| Compound | Method | Zr–H bond length in the adsorbate [angstrom] | Longest zirconium-chlorine bond length in the adsorbate [angstrom] |
|---|---|---|---|
| Zr(CH$_{3}$)Cl$_{3}$/D0_23-ZrAl$_{3}$(110) (Al-terminated) | rev-vdW-DF2 | 2.30 | 2.56 |